Relaxed structures from a DFT study of a regular As-As bond near the interface of Al2O3 on As-terminated In0.5Ga0.5As(001)

They can include metastable forms and reference structures, such as a clean host or a free molecule. Learned potentials proposed many of the starting structures, and made any amorphous part.

A reaction's end (Al58As56FGa24H5In24O81), relaxed in HSE06:
249
Lattice="11.849 0 0 0 11.7451 0 -0.5169 -0.4714 31.2563" pbc="T T T"
As 0.908 0.705 0.203
As 8.067 2.119 0.245
As 4.116 4.646 0.181
H 4.823 10.821 0.217
As 8.099 7.675 0.277
As 10.61 4.761 0.39
H 5.199 5.684 0.434
As 0.615 6.439 0.47
As 3.834 9.738 0.635
As 9.541 9.652 0.648
In 11.758 2.698 1.567
In 5.739 2.84 1.594
Ga 8.488 0.003 1.702
In 5.856 8.499 1.728
Ga 2.527 11.544 1.746
Ga 2.559 5.603 1.859
Ga 8.984 5.864 1.869
In 11.615 8.54 1.869
As 4.11 1.303 3.043
As 10.063 1.329 3.121
As 7.343 4.343 3.087
As 4.101 7.091 3.183
As 7.25 10.156 3.221
As 1.363 4.06 3.308
As 1.331 10.049 3.303
As 10.102 7.229 3.525
Ga 8.666 2.79 4.574
Ga 2.833 2.704 4.691
In 5.702 5.651 4.681
Ga 2.779 8.6 4.691
In 5.634 11.621 4.656
In 11.558 11.572 4.68
In 11.691 5.606 4.79
Ga 8.634 8.729 4.777
As 1.399 1.253 6.122
As 7.297 1.327 6.085
As 7.25 7.192 6.148
As 4.104 10.112 6.148
As 4.15 4.18 6.179
As 9.997 4.188 6.163
As 1.424 7.146 6.178
As 10.026 10.141 6.224
In 11.654 2.737 7.598
Ga 2.773 5.673 7.62
Ga 8.644 5.719 7.6
In 11.649 8.623 7.637
Ga 2.736 11.554 7.633
Ga 8.647 11.627 7.612
In 5.746 2.739 7.655
In 5.696 8.662 7.65
As 4.125 1.272 9.102
As 10.043 1.302 9.074
As 1.378 4.233 9.069
As 7.3 4.266 9.102
As 4.112 7.15 9.081
As 10.017 7.169 9.087
As 1.383 10.098 9.112
As 7.303 10.151 9.088
Ga 2.757 2.777 10.534
Ga 8.702 2.796 10.524
In 11.602 5.675 10.548
In 5.733 -0.16 10.611
In 11.631 -0.159 10.56
In 5.681 5.711 10.588
Ga 2.748 8.595 10.556
Ga 8.669 8.682 10.56
As 1.358 1.361 11.995
As 7.342 1.384 12.02
As 1.337 7.143 12.007
As 7.277 7.207 12.012
As 4.162 10.029 11.999
As 10.054 10.139 12.046
As 4.105 4.213 12.059
As 10.057 4.185 12.051
Ga 2.774 -0.171 13.307
Ga 8.637 5.691 13.405
Ga 8.74 -0.038 13.486
Ga 2.654 5.649 13.487
In -0.209 8.636 13.509
In -0.187 2.772 13.608
In 5.778 2.822 13.562
In 5.732 8.625 13.606
As 4.121 1.237 14.794
As 1.402 10.234 14.812
As 3.991 7.099 14.933
As 9.949 7.127 14.869
As 7.382 10.262 14.895
As 10.109 1.326 15.148
As 1.36 4.237 15.142
As 7.295 4.406 15.057
Ga 8.759 8.769 16.306
Ga 2.833 8.852 16.266
In 5.6 -0.207 16.379
Ga 2.761 2.519 16.414
Ga 8.683 2.922 16.474
In 11.505 5.784 16.481
In -0.099 -0.24 16.61
In 5.502 5.715 16.579
As 0.723 7.976 17.486
As 6.556 7.974 17.508
H 8.409 0.318 17.731
As 4.554 3.51 17.75
As 2.118 0.56 17.776
As 7.302 1.355 17.771
As 10.622 9.463 17.904
As 4.648 9.589 17.851
As 9.981 4.513 18.244
H 1.043 7.681 18.937
Al 3.015 3.977 19.444
O 9.613 -0.203 19.722
O 1.415 4.691 19.753
O 6.881 5.934 19.829
Al -0.156 3.772 19.862
Al 6.918 7.876 19.908
O 0.007 1.986 19.957
Al 8.634 5.741 19.973
Al 1.577 1.071 20.071
Al 7.476 1.762 20.2
O 6.947 9.651 20.182
O 4.553 0.369 20.307
O 8.783 7.514 20.394
Al 10.41 1.081 20.492
O 9.142 2.364 20.513
Al 8.353 10.696 20.5
O 2.758 2.511 20.627
O 3.83 5.194 20.554
O 6.105 2.811 20.702
Al 5.658 10.858 20.671
Al 4.508 1.98 20.752
Al 5.479 5.786 20.881
O 7.157 0.189 20.969
Al 2.142 5.869 21.046
O 5.459 7.551 21.095
O 1.155 -0.103 21.274
O 2.65 7.542 21.424
O 11.155 3.898 21.582
O 8.747 4.984 21.597
O 0.408 6.417 21.609
Al 9.863 8.271 21.654
O -0.284 8.911 21.856
O 9.164 9.904 21.853
Al 9.345 3.35 22.007
Al 4.15 8.352 22.031
O 4.749 10.067 22.04
O 10.515 0.77 22.267
Al 6.189 3.352 22.449
O 6.25 5.154 22.396
Al 1.102 7.874 22.412
Al 0.678 10.423 22.369
O 4.418 2.673 22.484
O 1.999 4.782 22.495
O 7.807 2.574 22.636
Al 0.2 5.011 22.627
Al 2.728 3.224 22.746
Al 7.932 5.924 22.915
O 9.297 7.183 22.972
O 1.957 9.421 23.046
Al 9.76 10.873 23.209
Al 11.427 1.866 23.328
O 1.255 2.442 23.297
Al 4.799 10.993 23.617
O 5.903 0.767 23.73
O 10.116 3.025 23.659
O 4.119 7.759 23.734
O 11.439 10.771 23.809
O 8.488 0.047 23.996
Al 7.479 1.5 24.007
O 1.248 7.325 24.11
O 3.56 0.527 24.15
O 7.109 7.095 24.216
O 6.124 3.176 24.288
O -0.393 5.194 24.312
Al 4.655 1.958 24.423
O 8.323 4.882 24.379
O 6.134 10.034 24.39
O 9.082 9.462 24.469
O 3.237 3.328 24.599
Al 8.829 7.744 24.603
Al 2.599 8.601 24.59
Al 5.419 7.231 24.794
Al 9.968 4.312 24.882
O 3.788 9.991 24.904
Al 7.735 10.455 24.921
O -0.018 1.43 25.008
Al 6.683 4.644 25.091
Al 1.541 2.415 25.195
O 5.132 5.514 25.246
Al 0.833 6.092 25.33
Al -0.09 -0.261 25.392
Al 3.075 -0.276 25.737
O 7.894 1.673 25.807
Al 3.62 4.649 25.785
O 2.497 5.932 25.937
O 9.594 7.017 25.946
O 1.387 10.766 25.952
Al 5.362 9.888 26.056
O 4.958 2.005 26.233
O 1.002 3.723 26.215
O 2.466 1.335 26.272
O 5.351 8.113 26.335
O 2.24 8.456 26.348
O 10.337 0.044 26.45
O 9.869 3.461 26.421
Al 9.54 1.669 26.564
O 7.194 10.197 26.554
O 6.818 4.109 26.736
Al 6.561 2.342 26.781
O 0.312 6.701 26.924
O 4.471 11.14 26.96
Al 10.608 7.569 27.238
O 11.182 9.256 27.26
O 3.525 3.893 27.422
Al 1.168 9.587 27.366
Al 3.512 2.085 27.491
Al 2.168 6.993 27.479
Al 1.113 3.674 27.955
Al 10.652 10.833 27.96
Al 5.236 7.618 28.061
Al 7.773 10.043 28.214
O 9.396 1.929 28.33
Al 9.701 3.705 28.272
Al 6.774 4.835 28.341
O 3.852 6.534 28.253
O 6.625 6.576 28.409
O 8.431 8.473 28.399
O 0.461 11.152 28.366
O 6.934 2.138 28.465
O 1.836 2.154 28.597
O 11.358 4.116 28.653
O 8.485 4.914 28.74
O 1.697 5.299 28.694
O 1.787 8.439 28.69
O 9.13 11.113 28.738
Al 4.813 -0.384 28.844
O 4.452 1.475 28.836
O 10.348 6.765 28.821
O 4.751 9.119 28.841
O 6.685 11.289 28.82
Al 3.64 4.894 28.957
Al 8.445 6.852 29.062
O 2.921 11.035 29.076
Al 8.022 0.817 29.159
O 5.424 4.155 29.235
Al 1.562 0.476 29.311
Al -0.07 5.746 29.291
Al 3.098 9.306 29.512
Al 5.665 2.398 29.712
H 9.434 9.368 30.471
F 4.994 -0.157 30.589

A reaction's end (Al58As56FGa24H5In24O81), relaxed in HSE06:
249
Lattice="11.849 0 0 0 11.7451 0 -0.5169 -0.4714 31.2563" pbc="T T T"
As 8.029 2.168 0.155
As 4.215 4.752 0.211
As 8.005 7.439 0.205
As 10.719 4.844 0.337
As 0.712 6.525 0.29
As 1 0.868 0.428
H 5.328 5.772 0.384
As 10.994 10.978 0.625
H 8.886 8.588 0.658
As 3.494 9.379 0.653
In 5.873 8.696 1.475
In 5.814 2.965 1.627
Ga 8.814 0.258 1.7
In 0.05 8.648 1.738
In 11.737 2.942 1.781
Ga 2.651 5.826 1.802
Ga 9.039 5.85 1.827
Ga 2.769 11.416 1.791
As 4.199 1.368 3.012
As 7.468 10.252 2.971
As 7.442 4.403 3.142
As 4.254 7.249 3.151
As 10.159 1.521 3.314
As 1.534 4.253 3.311
As 10.205 7.391 3.325
As 1.456 10.108 3.405
In 5.848 -0.068 4.517
Ga 2.932 2.797 4.682
Ga 8.728 2.945 4.713
In 5.785 5.782 4.666
In 11.769 5.807 4.711
Ga 2.95 8.68 4.725
Ga 8.752 8.828 4.657
In 11.694 11.661 4.746
As 1.513 1.375 6.144
As 7.371 1.393 6.101
As 7.378 7.312 6.098
As 4.291 10.236 6.108
As 4.256 4.271 6.163
As 10.127 4.375 6.17
As 1.527 7.249 6.176
As 10.095 10.213 6.196
Ga 2.878 -0.097 7.607
Ga 8.732 -0.051 7.614
In -0.108 2.861 7.597
Ga 2.853 5.748 7.608
Ga 8.741 5.855 7.603
In -0.115 8.713 7.625
In 5.818 8.751 7.631
In 5.82 2.82 7.659
As 4.213 1.359 9.12
As 10.128 1.393 9.054
As 1.468 4.324 9.084
As 7.39 4.359 9.08
As 4.208 7.236 9.051
As 10.108 7.276 9.104
As 1.487 10.194 9.078
As 7.396 10.228 9.104
In -0.133 -0.081 10.538
Ga 2.828 2.851 10.549
Ga 8.771 2.873 10.514
Ga 2.829 8.67 10.531
In 5.812 -0.09 10.62
In 5.754 5.783 10.575
In 11.672 5.752 10.556
Ga 8.751 8.763 10.583
As 1.423 1.431 12.001
As 7.413 1.459 12.024
As 1.412 7.222 11.999
As 7.346 7.271 12.015
As 4.23 10.095 11.996
As 10.14 10.222 12.05
As 4.178 4.29 12.063
As 10.119 4.256 12.052
Ga 2.831 -0.117 13.309
Ga 8.687 5.747 13.419
Ga 8.801 0.025 13.492
Ga 2.708 5.715 13.486
In -0.147 8.69 13.514
In -0.142 2.83 13.612
In 5.828 2.878 13.569
In 5.786 8.677 13.606
As 4.167 1.288 14.804
As 1.459 10.288 14.819
As 4.042 7.157 14.939
As 10.007 7.178 14.881
As 7.437 10.311 14.897
As 1.404 4.295 15.144
As 7.339 4.454 15.073
As 10.152 1.384 15.158
Ga 8.808 8.817 16.32
Ga 2.874 8.896 16.28
In 5.65 -0.164 16.38
Ga 2.79 2.564 16.418
Ga 8.716 2.965 16.498
In 11.538 5.816 16.508
In -0.064 -0.198 16.606
In 5.526 5.749 16.589
As 0.766 8.015 17.497
As 6.594 8.003 17.519
H 8.441 0.357 17.758
As 2.134 0.608 17.79
As 7.33 1.391 17.787
As 4.556 3.551 17.776
As 10.669 9.508 17.919
As 4.697 9.632 17.862
As 9.992 4.522 18.258
H 1.098 7.737 18.949
Al 2.977 3.951 19.464
O 9.569 -0.254 19.78
O 1.376 4.659 19.786
O 6.839 5.904 19.838
Al -0.192 3.736 19.907
Al 6.883 7.84 19.925
O -0.036 1.947 19.99
Al 8.597 5.705 19.977
Al 1.535 1.036 20.093
Al 7.441 1.738 20.229
O 6.903 9.605 20.233
O 4.476 0.329 20.345
O 8.749 7.477 20.392
Al 10.373 1.034 20.54
O 9.114 2.328 20.542
O 3.785 5.162 20.584
Al 8.294 10.663 20.552
O 2.714 2.484 20.659
O 6.053 2.773 20.722
Al 5.587 10.808 20.663
Al 4.459 1.94 20.786
Al 5.436 5.743 20.891
O 7.086 0.158 20.967
Al 2.094 5.828 21.086
O 5.414 7.505 21.116
O 1.088 -0.157 21.278
O 2.594 7.5 21.475
O 11.121 3.86 21.629
O 8.699 4.936 21.595
O 0.356 6.363 21.663
Al 9.798 8.222 21.67
O -0.354 8.855 21.878
O 9.095 9.847 21.901
Al 9.308 3.314 22.041
Al 4.109 8.295 22.064
O 4.687 10.018 22.051
O 10.465 0.733 22.316
O 6.205 5.108 22.409
Al 0.598 10.375 22.38
O 4.369 2.634 22.51
Al 6.141 3.304 22.472
O 1.968 4.745 22.531
Al 1.029 7.822 22.461
O 7.758 2.516 22.644
Al 0.174 4.96 22.697
Al 2.676 3.178 22.762
Al 7.877 5.862 22.916
O 9.194 7.146 22.976
O 1.866 9.374 23.078
O 1.196 2.413 23.322
Al 9.681 10.781 23.274
Al 11.367 1.841 23.365
Al 4.732 10.959 23.616
O 5.836 0.73 23.743
O 10.066 3.003 23.699
O 4.063 7.713 23.775
O 11.365 10.7 23.843
O 8.399 -0.051 24.023
Al 7.433 1.426 23.999
O 3.483 0.503 24.139
O 1.162 7.282 24.177
O 6.067 3.145 24.305
O 7.035 6.984 24.309
Al 4.595 1.93 24.434
O 8.275 4.824 24.362
O 11.436 5.144 24.382
O 6.054 9.995 24.415
O 3.18 3.28 24.621
Al 8.774 7.646 24.639
Al 2.529 8.544 24.602
O 8.989 9.376 24.556
Al 9.915 4.309 24.928
Al 5.337 7.176 24.875
O 3.689 9.955 24.892
O -0.059 1.381 25.035
Al 7.647 10.384 25.001
Al 6.617 4.652 25.068
Al 1.495 2.38 25.219
O 5.033 5.458 25.275
Al -0.175 -0.308 25.416
Al 0.736 6.093 25.462
Al 2.967 -0.296 25.697
O 7.864 1.63 25.776
Al 3.525 4.598 25.822
O 9.671 6.866 25.874
O 2.435 5.915 26.015
Al 5.243 9.837 26.045
O 1.303 10.748 26.009
O 4.904 1.962 26.249
O 1.003 3.69 26.249
O 2.412 1.304 26.312
O 10.243 0.005 26.449
O 9.833 3.417 26.446
O 5.278 8.089 26.392
O 2.155 8.41 26.354
Al 9.484 1.644 26.575
O 7.044 10.162 26.63
Al 6.528 2.324 26.704
O 6.8 4.07 26.69
O 4.362 11.168 26.868
O 0.242 6.637 27.145
O 11.109 9.251 27.197
Al 10.293 7.656 27.326
Al 1.054 9.5 27.338
Al 3.502 2.009 27.532
O 3.494 3.826 27.465
Al 2.215 7.001 27.544
Al 10.507 10.78 27.947
Al 1.143 3.636 27.988
O 8.7 8.347 28.061
Al 5.295 7.729 28.199
O 9.369 1.851 28.348
Al 9.712 3.637 28.309
Al 6.77 4.771 28.292
O 6.644 6.495 28.29
Al 7.613 9.827 28.294
O 6.882 2.04 28.373
O 3.89 6.584 28.351
O 0.297 11.125 28.456
O -0.474 4.107 28.617
Al 4.674 11.201 28.64
O 1.789 2.101 28.665
O 8.457 4.8 28.748
O 1.767 5.252 28.694
O 1.668 8.451 28.702
O 4.407 9.27 28.67
O 8.944 10.996 28.71
O 4.422 1.341 28.919
O 10.251 6.683 28.853
O 6.483 11.221 28.942
Al 3.656 4.904 28.969
Al -0.037 5.836 28.962
Al 8.401 6.773 29.005
Al 7.89 0.715 29.117
O 5.425 4.086 29.193
F 6.593 8.7 29.19
O 2.841 11.122 29.226
Al 1.419 0.453 29.305
Al 5.67 2.35 29.65
Al 2.908 9.354 29.596
H 10.236 10.166 30.435
